First-principles data

We ran r²SCAN on amorphous Sc2O3 with one added Ru atom (charge 0, mean over cells' lowest sites) (remark: this method missed its lab check; a learned potential made the glass) and found that its d_min(Ru–X), X = any neighbouring atom is 2.08 Å.

We ran r²SCAN on Ru on an interstitial site at the Shockley partial with a 90° angle between Burgers vector and dislocation line in silicon (Si) (Fd-3m) (Burgers vector 1/6⟨112⟩, line along ⟨110⟩, glide plane (111), core structure: glide set, with the double-period reconstruction, one defect per 15.4 Å of line) and found that its nearest-neighbour distance of Ru in the bulk, charge state 0 is 2.44 Å, its net charge on the ruthenium atom from Löwdin population analysis, for the bulk defect with total charge 0 is 0.22 e, its Hirshfeld magnetic moment of Ru in the bulk in charge state 0 is 0.96 Bohr magnetons and its V_rel in bulk (charge state 0) is 2.2 Å^3.